Calculated properties

Within HSE06 on r²SCAN geometries, an O atom (neighbours Zn at 1.87 Å (which has 4 O), Zn at 1.92 Å (4 O), Zn at 1.94 Å (4 O), Zn at 2.14 Å (5 O); 2.47 Å from the defect) at interstitial H (charge -1; as H on metal; nearest metals Zn at 1.7 Å, Zn at 1.7 Å, Zn at 2.6 Å, Zn at 2.8 Å and Zn at 3.3 Å) in amorphous InGaZnO4 (remark: such values missed their lab check; a learned potential made the glass; usually not the lowest form at this charge; includes a lasting rearrangement of the glass) is found to have a C_Q(¹⁷O) of 2.94 MHz and a quadrupole asymmetry parameter η of 0.23.

An O atom (in a molecule with no bond to the surface; bonded to 2 H; accepting 2 H bonds from O, donating an H bond to O) of intact adsorbed H2O on (101) surface of α-cristobalite SiO2 with a single-silanol density of 4.9 nm⁻² (surface concentration Γ = 0.61 nm⁻²) was studied in PBEsol ΔSCF on r²SCAN+rVV10 geometries (remark: its lab check passed, but had no case like this), where its E_B(O 1s) (adsorbate-free surface E_vac = 0, calibrated to one experimental line) equals 539.76 eV and its ΔBE(O 1s) vs. the substrate peak equals 1.82 eV.

breakdown of SiHOH already adsorbed on ruthenium (10-11) into OH* and SiH* was studied in harmonic transition-state theory on r²SCAN+rVV10//rev-vdW-DF2 (remark: the same calculation in rev-vdW-DF2 missed its lab check on barriers), where its log10(k_1/s⁻¹), forward step, T = 200 °C equals 3.9, its log10(k_1/s⁻¹), forward step, T = 300 °C equals 5.3, its log10(k_1/s⁻¹), forward step, T = 400 °C equals 6.3 and its log10 k_b (s⁻¹ per site, unit coverages) at 300 °C equals 4.8.

Within r²SCAN+rVV10, a substrate-free HfO2 film with a thickness of 8 cation layers, cut parallel to the (110) plane of the polar Pca21 crystal (polar axis: c, adsorbed NH3: 1 per face, cell area: 36 Å²) (remark: not checked against measurements; sensitive to the arrangement of H) is found to have an absolute vacuum-level difference between the two surfaces of 0.01 eV and a Δ(E_vac − E_VBM) relative to the bare film (bulk VBM, mean of the two faces) of 0.09 eV.